DFT results

AlCo2Ta2Sb (space group I-42d) by HSE06 → energy of formation -0.29 eV per atom
Heusler AlVMn2 (space group Fm-3m) by PET-OMat-S (machine-learned potential) → energy of formation -0.35 eV per atom